| crystal | case | functional | remark | ΔE_removal at the most favorable site found, with any ligands drawn from the surface [eV] |
|---|---|---|---|---|
| O-substituted ZrN(100) (2.4 N per nm² replaced, starting from the bare surface) | removal of one surface atom as Zr(g), 0.84 nm² cell | RPBE//r2SCAN+rVV10 | not checked against measurements; an upper bound | 6.93 |
| H-adsorbed Au(100) (θ = 0.7 H/nm², initially adsorbate-free surface) | removal of one surface atom as Au(g), 1.34 nm² cell | rev-vdW-DF2//r2SCAN+rVV10 | not checked against measurements; an upper bound | 3.95 |
| initially bare NbN(100), after replacing 2.6 N per nm² by 3 Cl each | removal of one surface atom as NbCl5(g), 0.78 nm² cell | r2SCAN+rVV10 | not checked against measurements; an upper bound | 6.04 |
| HF-covered Si(111)-(2×2) adatom–rest-atom reconstruction (3.9 HF per nm², starting from the bare surface) | removal of one surface atom as SiF4(g), 1.53 nm² cell | HSE06//r2SCAN+rVV10 | not checked against measurements; a rebuilt layer, which a real surface needn't reach; an upper bound | 2.05 |